According to Boltzmann equation in r2SCAN, orthorhombic Pt2TiO6 (#34) has a wave-like tunneling fraction of the lattice thermal conductivity at 300 K from the Boltzmann transport equation with r2SCAN of 3.10 %, a ratio of maximum to minimum directional lattice thermal conductivity at 300 K from the Boltzmann transport equation with the r2SCAN functional of 3.80, a r2SCAN BTE phonon thermal conductivity κ_ph in the direction of poorest heat conduction at 300 K of 8.61 W/(m K), a mean relative phonon linewidth at 300 K (BTE, r2SCAN) of 2.26 % and a κ_l,avg (300 K, phonon BTE, r2SCAN) of 17.52 W/(m K). According to r2SCAN, rhombohedral Fe8Sn (#148) has a volume of 12.6 Å^3/atom. According to r2SCAN, CaF2-type nickel disilicide has a net spin moment of 0.00 μ_B/atom. At the r2SCAN level, the monoclinic Sc7Hf2TaN10 (10-3) surface (#10) shows an E_surf of 1.51 J/m^2. At the r2SCAN level, monoclinic BaAuSbTe3 (#14) shows a formation energy per atom of -0.74 eV per atom. At the r2SCAN+rVV10 level, trigonal CaPbSnSe3 (#156) shows a modulus of rigidity (G) of 31 GPa and an elastic modulus of 79 GPa. At the r2SCANh level, rhombohedral Na2InIrS4 (#166) shows a volume of 19.2 Å^3/atom. At the r2SCAN level, a (213)-oriented surface of tetragonal SrGe2 (strontium digermanide) (#141) shows a workfunction of 3.13 eV. According to r2SCAN, the orthorhombic Ag2ScInS4 (013) surface (#74) (remark: perhaps lowered by a distortion) has an E_surf of 0.49 J/m^2. At the r2SCAN level, Te3SeO8 (P-1) shows an ε_∞ of 4.68. According to r2SCAN, the cubic ZnBe3Te4 (211) surface (#217) has an E_surf of 0.67 J/m^2. According to scattering in proportion to the density of states in r2SCAN with spin-orbit coupling, HfTeS (P2/m) (temperature: 600) has a thermoelectric power of the undoped compound at 600 K, with relaxation time inversely proportional to the density of states of 100 uV/K. According to r2SCAN, Ag4SbAsS6 (Cm) has a volume of 23.2 Å^3/atom. According to r2SCAN+rVV10, Ba3AlSb3 (Cmce) has a calculated minimum direct band gap of 0.72 eV. According to AMSET without the carriers' screening of phonons (r2SCAN's bands fitted to HSE06's, with spin-orbit coupling), Hg2As3P (P21) has a hole mobility at 600 K (AMSET) of 16 cm²/(V s), a (S²σ)_max for hole doping (AMSET, T = 600 K) of 16.2 μW/(cm K²), an AMSET-predicted Seebeck coefficient α at n_h = 10¹⁹ cm⁻³ and T = 600 K of 456 uV/K, a p-type zT_max at 600 K for an assumed κ_lat of 0.74, a hole mobility μ_h at 600 K along the second-highest-mobility axis (AMSET) of 15 cm²/(V s) and a hole POP scattering rate at 600 K (undoped crystal) of 114.1 per ps. According to Boltzmann equation in r2SCAN, monoclinic Cs2SrSiS4 (#14) (temperature: 300) has an average κ_L (r2SCAN, 300 K) of 0.46 W/(m K), a r2SCAN BTE phonon thermal conductivity κ_ph in the direction of poorest heat conduction at 300 K of 0.38 W/(m K), a ratio of maximum to minimum directional lattice thermal conductivity at 300 K from the Boltzmann transport equation with the r2SCAN functional of 1.45, a mean relative phonon linewidth at 300 K (BTE, r2SCAN) of 3.68 % and a wave-like tunneling fraction of the lattice thermal conductivity at 300 K from the Boltzmann transport equation with r2SCAN of 28.81 %.